Simulation summary

When a C atom (bonded to F and 2 C, and to Si of the surface; one of 2 alike) of intact adsorbed hexafluorobutadiene on p(2×2) asymmetric-dimer reconstruction of clean Si(100) (surface coverage 0.85 nm⁻²) is calculated with r²SCAN ΔSCF on r²SCAN+rVV10 geometries (remark: not checked against measurements), the core-level C 1s binding-energy shift (relative to C bonded to 2 C and F in gaseous C4F6) is -3.02 eV, the initial-state part of the C 1s shift (relative to C bonded to 2 C and F in gaseous C4F6) is -0.12 eV and the final-state (screening) part of the C 1s shift (relative to C bonded to 2 C and F in gaseous C4F6) is -2.90 eV.